First-principles data

crystal, symmetry, system, functional, remark, result
Mo segregated at the fcc Rh Σ5 (210)[001] symmetric tilt GB, -, "replacing Rh, 3.1 solute atoms per nm²", LAK + Landauer transport, the same calculation in r2SCAN missed its lab check on pure metals' clean boundaries; may not be converged, specific resistance added to the clean boundary's 0.135 fΩ m²; specific resistance 0.437 fΩ m²; mean electron reflection probability 50.9 %; Landauer conductance per area 1.165 ×10¹⁵ S/m²
rock salt ZnO with Li on 4.17% of the cation sites and In on 4.17% of the cation sites, -, "stress-free, one quasi-random Zn44Li2In2O48 cell", LDA, the same calculation in r2SCAN+rVV10 missed its lab check, energy relative to the wurtzite phase 177.4 meV per formula unit
amorphous SiO₂ surface with an OH density of 4.1 nm⁻², -, "reaction O-H* + CoCp2 → O-Co(C5H5)* + CpH (CoCp2 = bis(cyclopentadienyl)cobalt) at a full inhibitor layer of (dimethylamino)trimethylsilane (bound by SiMe3(NMe2) + H* → SiC3H9* + C2H7N; 2.8 per nm²), 1.45 nm² of surface per supercell", r2SCAN+rVV10, not checked against measurements; one patch of a glass that a learned potential made; the slab has a lower form, reaction energy (from the separated reactants to the separated products) 1.01 eV
the reaction Al(CH3)* → Al* + CH3* on Cu(111), -, -, harmonic transition-state theory on r2SCAN+rVV10//rev-vdW-DF2, the same calculation in rev-vdW-DF2 missed its lab check on barriers, "log10 of the forward rate constant in s⁻¹ (200 °C) -4.2; log10 of the forward rate constant in s⁻¹ (300 °C) -1.3; log10 of the forward rate constant in s⁻¹ (400 °C) 0.7; log10 of the backward rate constant in s⁻¹ (300 °C, per site at unit coverages) 9.2"
"ZrO₂ in the polar orthorhombic Pca2_1 structure with Gd replacing 3.12% and Ga replacing 3.12% of the cations, charge-balanced by vacancies on 1.56% of the O sites", -, "at zero stress, one Zr₃₀GdGaO₆₃ SQS realization, spatially uniform switching, roles of polar and spacer layers exchanged", HSE06 on r2SCAN+rVV10 geometries, not checked against measurements, switching barrier 26.8 meV per formula unit
HN(CH₃)₂* → N(CH₃)₂* + H* on the Mo/N-terminated β-Mo₂N(001) surface, -, -, rev-vdW-DF2, not checked against measurements, reaction energy (each species adsorbed separately) -0.06 eV
isolated neutral Be–Pt atom pair, -, "spin treatment: unrestricted, state: lowest found", scalar-relativistic r2SCAN, -, net number of unpaired spins (1 Å apart) 0.00; net number of unpaired spins (1.1 Å apart) 0.00; net number of unpaired spins (1.2 Å apart) 0.00; net number of unpaired spins (1.3 Å apart) 0.00; net number of unpaired spins (1.4 Å apart) 0.00; net number of unpaired spins (1.5 Å apart) 0.00
pseudomorphic Co overlayer on clean TiN(100), -, -, r2SCAN+rVV10, this method missed its lab check on wetting, binding energy per atom of the first monolayer against free atoms (positive if bound) 3.53 eV
an O vacancy near the interface of amorphous HfO2 on amorphous SiO2, -, "0.3 Å into the amorphous HfO2 from interface 1, at a site bonded to 1 Hf + 1 Si, Fermi level at the VBM of amorphous HfO2, against O2 molecules", r²SCAN, one site in one model; a lower structure may be missing; not checked against measurements, formation energy (charge +2) 0.91 eV
InGaZnO₄ in the amorphous state, -, "Ga atom (bonded to 4 O; 3.26 Å from the defect) at an O vacancy holding two H (charge +2; as one H on metal and a hydroxyl; the missing O was bonded to 3 In and 1 Zn; nearest metals In at 1.8 Å, Zn at 2.0 Å, In at 2.4 Å, In at 2.6 Å and Ga at 3.5 Å)", HSE06 on r2SCAN geometries, such values missed their lab check; a learned potential made the glass; includes a lasting rearrangement of the glass, quadrupole coupling C_Q of ⁷¹Ga 12.8 MHz
Y-doped polar orthorhombic HfO₂ (Pca2₁) with Y on 12.5% of cation sites and charge-compensating vacancies on 3.12% of O sites, -, "unstressed, one Hf₂₈Y₄O₆₂ special quasi-random structure, single-domain, long axis labelled 1, positive 3 along the polarization relative to the fluorite parent phase", r2SCAN+rVV10, not checked against measurements, "piezoelectric constant d33 -1.1 pm/V; piezoelectric constant d31 2.4 pm/V; piezoelectric constant d32 -3.3 pm/V; piezoelectric constant d15 4.5 pm/V; piezoelectric constant d24 8.3 pm/V; piezoelectric constant d33,f of a clamped film (along c) -1.59 pm/V"
gaseous IrF3Cl, -, name: chlorotrifluoroiridium, binary-encounter-Bethe (BEB) theory on Hartree-Fock orbitals with an ωB97M-V threshold, not checked against measurements; Hartree-Fock's electronic state may differ from DFT's, total electron-impact ionization cross section at 15 eV 0.332 Å²; total electron-impact ionization cross section at 20 eV 1.60 Å²; total electron-impact ionization cross section at 30 eV 4.58 Å²; total electron-impact ionization cross section at 50 eV 7.71 Å²; total electron-impact ionization cross section at 70 eV 8.89 Å²; total electron-impact ionization cross section at 100 eV 9.34 Å²
the gas-phase ion-pair formation e⁻ + AsH2(NHtBu) → AsH(NHtBu)⁺ + H⁻ + e⁻, -, -, ωB97M-V//ωB97X-D3(BJ), not checked against measurements, thermochemical threshold energy at 0 K 8.79 eV
HBr adsorbed on β-Si3N4(0001) with 6.0 F and 6.0 NH per nm², -, "coverage 0.67 per nm², intact", rev-vdW-DF2//r2SCAN+rVV10, not checked against measurements, adsorption energy (negative if bound) -0.22 eV
wurtzite AlN with In on 33.3% of the cation sites, -, "stress-free, one quasi-random Al32In16N48 cell, single domain", HSE06, not checked against measurements, elastic constant C11 331 GPa; elastic constant C12 129 GPa; elastic constant C13 104 GPa; elastic constant C33 335 GPa; elastic constant C44 91 GPa
"Al₂O₃(0001) (α phase, clean surface)", -, "Si atom (bonded to 2 H and 2 Cl) of intact adsorbed SiH2Cl2, areal coverage of 0.73 per square nanometer", PBEsol ΔSCF on r2SCAN+rVV10 geometries, "not checked against measurements; at best metastable, as a reacted form is lower", core-level Si 2p3/2 binding-energy shift (relative to Si bonded to 2 H and 2 Cl in gaseous SiH2Cl2) -0.33 eV
cubic ZrN, Fm-3m, "vacancy-mediated tungsten diffusion, occupying the Zr lattice site, associated with a missing Zr atom", HSE06 on r2SCAN geometries, not checked against measurements; a hybrid on so coarse a k-mesh is unreliable in a metal; activation energies built on it missed their lab check, migration barrier (in all three dimensions) 3.95 eV; top of the highest hop in which the guest moves (above the lowest guest-vacancy pair) 3.95 eV
an O vacancy holding one H in amorphous Ga-Zn oxide (Ga:Zn = 5:1), -, "charge +1, with H bonded to Ga at 1.60 Å, Ga at 1.77 Å, and 2.39 Å from the nearest O", r²SCAN, a learned potential made the glass; this method's wavenumbers just missed their lab check, highest harmonic wavenumber of H 1955 cm-1; Bader charge of H -0.46 e
the Σ17 (530)[001] symmetric tilt grain boundary in diamond-cubic C, -, -, HSE06, not checked against measurements, grain boundary energy 3.971 J/m²
tetragonal PtTl₂, I4/mcm, relaxed using the r2SCAN functional, r2SCAN + Boltzmann transport with a constant relaxation time, this method missed its lab check on Hall coefficients for a constant mean free path; a component's sign depends on the scattering that is assumed, ordinary weak-field Hall coefficient at 295 K (negative if electron-like) (field along a) 1.26 ×10⁻¹⁰ m³/C; ordinary weak-field Hall coefficient at 295 K (negative if electron-like) (field along c) -2.97 ×10⁻¹⁰ m³/C; ordinary weak-field Hall coefficient at 295 K (negative if electron-like) (averaged over directions) -0.150 ×10⁻¹⁰ m³/C
regular In-O bond near the a-Al₂O₃/a-InGaZn₄O₇ interface, -, "2.0 Å into the amorphous InGaZn4O7 from interface 2, total charge 0, reaction: In-O + H2O → In-OH + H-O", r2SCAN + transition-state theory with a kT/h prefactor, "one path at one site in one model; more than one step, with one saddle converged; not checked against measurements", log10 of the zero-point-corrected forward rate per second (at 125 °C) 4.8; log10 of the zero-point-corrected forward rate per second (at 400 °C) 8.3; log10 of the zero-point-corrected reverse rate per second (at 125 °C) 7.0; log10 of the zero-point-corrected reverse rate per second (at 400 °C) 9.6
the reaction CH3CH2CH3* → CH3CH2CH2* + H* on Co/Si-terminated CoSi(100), -, -, RPBE//rev-vdW-DF2, -, energy of the transition state relative to the gas-phase reactant 1.02 eV
the reaction MoO2(CH3)Cl* → MoO2Cl* + CH3* on Mo(110), -, -, RPBE//rev-vdW-DF2, this method puts whole depositions too far uphill, reaction energy (each species adsorbed separately) -0.45 eV
adlayer of CHC on the Si termination of C54-structured TiSi₂(111), -, slab area 1.36 × 10⁻¹⁴ cm² per cell, optB88-vdW//rev-vdW-DF2, "not checked against measurements; the surface itself rearranges; a forced packing, past saturation", "mean formation energy per adsorbate (12.5 per nm², against CH4(g) and H2(g)) 3.67 eV"